Compound & Case & Method & Shortest bond of Sr (at its best place at the wall) [Å] & Bader charge of Sr (at its best place at the wall) [e] & Shortest bond of Sr (in its preferred domain) [Å] & Bader charge of Sr (in its preferred domain) [e] \\
\hline
Sr_Al at the 180° (10$\bar{1}$0) domain wall in wurtzite AlN & IDB* boundary (zigzag), defect carrying charge -1, sheet density of one defect per 93 Å² & r2SCAN+rVV10 & 2.29 & 1.38 & 2.29 & 1.38 \\